Crystal; Symmetry; Case; Method; Remark; Result
TiHf2S6; C2/m, #12; -; PET-MAD-S 1.6+D3(BJ) (machine-learned potential); -; volume 21.2 Å³/atom
Pb4S3Se; R-3m; (10-10) surface, 6.2 Å film; DFT (PBE); -; "mean distance to the nearest neighbour 2.736 Å; distance between the film's outermost nuclei 7.325 Å; shortest distance between two atoms 2.559 Å"
In4PSb3; Pmm2; neutral Sb vacancy (site 2 of 2), 32-atom cell, from the pure elements; LAK; doubtful: it includes the strain energy of another functional's geometry; formation energy 2.23 eV
HgCd2SeTe2; P3m1, #156; -; HSE06 hybrid DFT; -; calculated smallest direct gap 0.449 eV
LuYCl6; C2, #5; -; DFT-LDA; doubtful: it includes the strain energy of another functional's geometry; formation energy -2.46 eV/atom
Al4Mg3; C2/m, #12; -; DFT-LDA; -; "lattice constant a 9.780 Å; lattice constant b 2.944 Å; lattice constant c 8.839 Å; density 2.369 g/cm³; mean distance to the nearest neighbour 2.904 Å; β of the conventional cell 95.16 °"
calcite LuBO3; R-3c, #167; -; DFT (PBE); -; formation energy -3.16 eV/atom
MgCaGe2Si2; R3m, #160; neutral Ge antisite on the Si site (site 1 of 2), calculated in a cell of 24 atoms; DFT (PBEsol); -; "mean outward shift of the defect site's first shell of neighbours 0.027 Å; largest shift of a host atom 0.070 Å"
Mo3TaN4; P-6m2, #187; -; r2SCAN meta-GGA; -; density of states within about 0.4 eV of the Fermi level 0.323 states/eV per atom
Sn2SiGeSe4S4; -; sheet; PBEsol+D3(BJ); -; formation energy -0.34 eV/atom
GaIn5P6(10-10) slab; P31m, #157; thickness t = 12.5 Å; DFT (PBE); -; calculated band gap 1.17 eV
GaVC2; P63mc; (11-20) surface, 6.6 Å film; DFT (PBEsol); -; "mean distance to the nearest neighbour 1.873 Å; distance between the film's outermost nuclei 4.991 Å; shortest distance between two atoms 1.773 Å"